{"compound": "monoclinic HfO2", "space_group": "P21/c", "system": "Mg on Hf's site next to interstitial Li, charge 0, spin 1/2, about C1 symmetry", "method": "r2SCAN on HSE06 geometries", "remark": "this charge is never the stable one", "net spin on all the Hf atoms [electrons]": -0.03, "net spin on all the Li atoms [electrons]": 0.00, "net spin on all the Mg atoms [electrons]": 0.00, "net spin on all the O atoms [electrons]": 1.04}